Task: estimate the r2SCAN meta-GGA result for Ba₃Lu₂O₆ (barium lutetium oxide) (I4/mmm, no. 139).
Answer: rigidity modulus 42 GPa and Young's modulus E 111 GPa

Task: estimate the r2SCAN meta-GGA result for ThPtGa (P-62m).
Answer: rigidity modulus 49 GPa and Young's modulus E 131 GPa

Task: estimate the r2SCAN+rVV10 result for Br1 Cl1 F2 Pb2 (P4mm, no. 99).
Answer: rigidity modulus 21 GPa and Young's modulus E 55 GPa

Task: estimate the r2SCAN meta-GGA result for GaHf₆N₄ (gallium hafnium nitride) (Cmcm, no. 63).
Answer: rigidity modulus 125 GPa and Young's modulus E 315 GPa

Task: estimate the r2SCAN+U+rVV10 result for GaMoO3 (P21/m).
Answer: rigidity modulus 51 GPa and Young's modulus E 134 GPa

Q: What does r2SCAN meta-GGA give for TiTa₈ intermetallic (I4/mmm, no. 139)?
A: The rigidity modulus is 49 GPa and the Young's modulus E is 136 GPa.

Q: What does r2SCAN meta-GGA give for Al8 B16 Bi7 Co1 O48 (C2, no. 5)?
A: The rigidity modulus is 19 GPa and the Young's modulus E is 48 GPa.

Task: estimate the r2SCAN meta-GGA result for In1 P18 Sb18 Sc35 (P3m1, no. 156).
Answer: rigidity modulus 49 GPa and Young's modulus E 124 GPa

Task: estimate the DFT (PBEsol) result for Ta₂Cr₃Si (tantalum chromium silicide) (P6₃/mmc, no. 194).
Answer: rigidity modulus 140 GPa and Young's modulus E 356 GPa

Q: What does r2SCAN meta-GGA give for Cu8Sn (I4/mmm)?
A: The rigidity modulus is 43 GPa and the Young's modulus E is 117 GPa.

Q: What does r2SCAN+rVV10 give for Li₂Pb₂S₃ (lithium lead sulfide) (P-3m1, no. 164)?
A: The rigidity modulus is 26 GPa and the Young's modulus E is 67 GPa.

Task: estimate the r2SCAN meta-GGA result for Mn₂Pt₅Zn intermetallic (Pbam, no. 55).
Answer: rigidity modulus 82 GPa and Young's modulus E 216 GPa

Q: What does r2SCAN meta-GGA give for Sc₅Co₂ intermetallic (C2/c, no. 15)?
A: The rigidity modulus is 23 GPa and the Young's modulus E is 63 GPa.

Q: What does r2SCAN meta-GGA give for TaAl3 (C2/m)?
A: The rigidity modulus is 48 GPa and the Young's modulus E is 127 GPa.

Q: What does r2SCAN meta-GGA give for Ca₂Pt₂Sb (calcium platinum antimonide) (C2/c, no. 15)?
A: The rigidity modulus is 34 GPa and the Young's modulus E is 90 GPa.

Task: estimate the r2SCAN meta-GGA result for YPd₄Si₂ (yttrium palladium silicide) (P4₂/mnm, no. 136).
Answer: rigidity modulus 50 GPa and Young's modulus E 135 GPa

Task: estimate the r2SCAN meta-GGA result for B2 Co6 Ge1 (Immm, no. 71).
Answer: rigidity modulus 109 GPa and Young's modulus E 283 GPa

Q: What does r2SCAN+rVV10 give for Ba1 Be2 O7 Si2 (Pmn2₁, no. 31)?
A: The rigidity modulus is 72 GPa and the Young's modulus E is 173 GPa.

Task: estimate the r2SCAN+rVV10 result for LiVP4O12·6H2O (P-1).
Answer: rigidity modulus 11 GPa and Young's modulus E 29 GPa

Task: estimate the r2SCAN+U result for α-copper iodate.
Answer: rigidity modulus 21 GPa and Young's modulus E 52 GPa

Q: What does r2SCAN meta-GGA give for Ag₈RuV₇F₄₈ (silver ruthenium vanadium fluoride) (R-3, no. 148)?
A: The rigidity modulus is 8 GPa and the Young's modulus E is 20 GPa.

Task: estimate the r2SCAN meta-GGA result for ZrTi6Sn4 (R-3m).
Answer: rigidity modulus 48 GPa and Young's modulus E 127 GPa

Q: What does r2SCAN meta-GGA give for Ho3GaO6 (Cmc21)?
A: The rigidity modulus is 72 GPa and the Young's modulus E is 188 GPa.

Task: estimate the r2SCAN meta-GGA result for Ba24 Cr7 O48 Te1 (Cm, no. 8).
Answer: rigidity modulus 15 GPa and Young's modulus E 41 GPa